DFT results

| formula | system | functional | remark | Al segregation energy ΔE_seg (mid-film reference, negative when energetically preferred) [eV per Al] |
|---|---|---|---|---|
| a free-standing (101) film of 6 cation layers cut from tetragonal (P42/nmc) HfO2 | indexed on a 3.6 × 3.6 × 5.2 Å cell, 1×2 cell, bare, doped with 2 Al for Hf and 1 O vacancy per 89 Å² cell, dopants in the second cation layer | one-shot HSE06 on r²SCAN+rVV10 orbitals and geometries | the same calculation in r2SCAN+rVV10 missed its lab check; the doped film is only metastable; the doped film is only metastable with the dopants in the middle | -0.598 |
| freestanding ZrO2 membrane with (001) faces and 6 cation layers, derived from the polar oIII polymorph (Pca2_1) | polar axis along c, 1×2 supercell (53 Å²) with 2 OH⁻ adsorbed on the positive surface and 2 H⁺ on the negative surface, 2 Al substituting for Zr and 1 oxygen vacancy, dopants in the outermost cation layer of the negative polar surface | one-shot HSE06 on r²SCAN+rVV10 orbitals and geometries | the same calculation in r2SCAN+rVV10 missed its lab check; includes a lasting rearrangement of the host; the doped film is only metastable with the dopants in the middle | -0.920 |